Calculated properties

InNa4Np3S8 (space group R-3m) was studied in DFT-r2SCAN, where its ΔE_f equals -1.70 eV atom⁻¹.
Within r²SCAN+rVV10, Ba2InScSe5 (space group Cmc21) is found to have a ΔE_f of -1.86 eV atom⁻¹.
Mg2CrO4 (space group C2/c) was studied in r²SCAN+U, where its ΔE_f equals -2.61 eV atom⁻¹.
Within DFT-r2SCAN, As7Co12Y2 (space group P-6) is found to have a ΔE_f of -0.38 eV atom⁻¹.
Cu3Ni2O6Rh (space group C2/m) was studied in r²SCAN+U, where its ΔE_f equals -0.94 eV atom⁻¹.
AuNiV6 (space group Pm-3) was studied in DFT-r2SCAN, where its ΔE_f equals -0.11 eV atom⁻¹.
Cu2Fe3NbO24P6 (space group P1) was studied in r²SCAN+U, where its ΔE_f equals -2.19 eV atom⁻¹.
Br2Ca7H12 (space group P-6) was studied in DFT-r2SCAN, where its ΔE_f equals -0.91 eV atom⁻¹.
CeCu2Se3 (space group P21/m) was studied in r²SCAN+rVV10, where its ΔE_f equals -0.94 eV atom⁻¹.
GdPS (space group Pnma) was studied in DFT-r2SCAN, where its ΔE_f equals -1.78 eV atom⁻¹.
BaMg6Y (space group P-6m2) was studied in DFT-r2SCAN, where its ΔE_f equals 0.01 eV atom⁻¹.
Cs2PoBr4Cl2 (space group I4/mmm) was studied in r²SCAN+rVV10, where its ΔE_f equals -1.45 eV atom⁻¹.